DFT results

formula & system & theory & remark & energy of the transition state less that on the clean surface, both relative to the gas [eV] \\
\hline
the reaction Ru(acac)2(CO)2* → Ru(CH3C(O)CHC(CH2)O)(acac)(CO)2* + H* on Ru(0001) precovered with 15.7 Si per nm² & 1.59 nm² cell, acac: acetylacetonate & RPBE//rev-vdW-DF2 & the search may have missed a lower arrangement of the layer; the barrier may be too low, as DFT didn't follow the whole path; it binds differently on the clean surface; the clean surface's cell may differ in width & 1.10 \\